With r²SCAN+rVV10, we obtain for a neutral Ag vacancy in Ag2MgSiTe4 (I-4) a M_tot(with vacancy) − M_tot(pristine) of 0.00 μ_B. Calculations on the neutral V_Ca defect in Pd4Ca3As4 (Immm) with DFT (r2SCAN) yield a M_tot(with vacancy) − M_tot(pristine) of 0.00 μ_B. Calculations on a neutral O vacancy in BaHf(BO3)2 (R-3c) with DFT (r2SCAN) yield a M_tot(with vacancy) − M_tot(pristine) of 0.00 μ_B. With r²SCAN+rVV10, we obtain for the neutral V_Te defect in Ag3Nd2CsTe5 (Cmcm) (remark: 4f moments left out) a M_tot(with vacancy) − M_tot(pristine) of 0.00 μ_B. Calculations on the neutral V_Mg defect in BeMgSe2 (I-42d) with DFT (r2SCAN) yield a M_tot(with vacancy) − M_tot(pristine) of 0.00 μ_B. With DFT (r2SCAN), we obtain for the neutral V_Al defect in AlGaZnSe4 (I-4) a M_tot(with vacancy) − M_tot(pristine) of 1 μ_B. Calculations on the neutral V_Ag defect in InZnAgSe3 (C222_1) with r²SCAN+rVV10 yield a M_tot(with vacancy) − M_tot(pristine) of 0.00 μ_B. With DFT (r2SCAN), we obtain for a neutral Mg vacancy in wurtzite MgSe (P63mc) a M_tot(with vacancy) − M_tot(pristine) of 0.00 μ_B. Calculations on the neutral V_Ag defect in silver thiophosphate (Pmn2_1) with DFT (r2SCAN) yield a M_tot(with vacancy) − M_tot(pristine) of 0.00 μ_B. Calculations on the neutral V_U defect in Pt3U (Pm-3m) with DFT (r2SCAN) yield a M_tot(with vacancy) − M_tot(pristine) of -5.21 μ_B. With DFT (r2SCAN), we obtain for the neutral V_O defect in RuLaBa2O6 (C2/m) a M_tot(with vacancy) − M_tot(pristine) of 1.24 μ_B. With DFT (r2SCAN), we obtain for the neutral V_Fe defect in Al8Fe4Sc (I4/mmm) a M_tot(with vacancy) − M_tot(pristine) of -1.44 μ_B.